First-principles data

La₁₀Sb₃Se₇ (C2/m) / r²SCAN+rVV10 / mean atomic volume 30 Å^3/atom
Cs₅PS₄Cl₂ (Amm2) / HSE06 / calculated direct band gap 3.85 eV / bandgap calculated with spin–orbit coupling (SOC) 3.83 eV
C13H18BrNO (P21) / r²SCAN+rVV10 / calculated direct band gap 4.10 eV
ZnCuSi₄O₁₀ (P4/ncc) / r²SCAN shifted to the HSE06 gap / direct optical absorption onset E_onset at 1 μm⁻¹ 4.38 eV / calculated onset energy in excess of the band gap Eg 0.01 eV / direct optical absorption onset E_onset at 10 μm⁻¹ 5.02 eV / direct optical absorption coefficient α at λ = 589 nm 0.00 per μm / limiting efficiency of a 0.5-micrometre-thick solar cell based on the direct absorption spectrum 0.0 %